First-principles data

Crystal & System & Method & Remark & Decadic logarithm of the uptake rate ratio r(Ru(0001))/r(SiO₂) at 150 °C & Decadic logarithm of the uptake rate ratio r(Ru(0001))/r(SiO₂) at 250 °C & Decadic logarithm of the uptake rate ratio r(Ru(0001))/r(SiO₂) at 350 °C \\
\hline
clean Ru(0001) surface versus an a-SiO₂ surface with 4.1 OH groups per nm² & initial uptake of tetrakis(dimethylamido)titanium after the inhibitor bis(dimethylamino)dimethylsilane (100 Pa; a layer with a one-molecule gap in each cell wherever it stays), precursor gas at 10 Pa & transition-state theory on r2SCAN+rVV10 (no better than guessing on published processes) & this method missed its lab check on sticking probabilities; first steps on ideal surfaces, not a film's selectivity; one patch of a glass that a learned potential made; the slab has a lower form; this approach missed its lab check on selectivity; uptake on Ru(0001) may be too high; uptake on SiO2 may be too high & -2.0 & -2.7 & -2.8 \\